Calculated properties

As2BaO8Si (space group C2/m), electrons in the conduction band by r2SCAN+SOC → S at carrier concentration 1e+18 cm⁻³ and T = 600 K -491 uV/K, S at carrier concentration 1e+19 cm⁻³ and T = 600 K -296 uV/K, S at carrier concentration 1e+20 cm⁻³ and T = 600 K -123 uV/K
BiCuSe2 (space group Pnma) by r2SCAN+rVV10 → average phonon frequency of the Bi atoms 74 1/cm, average phonon frequency of the Cu atoms 118 1/cm, average phonon frequency of the Se atoms 142 1/cm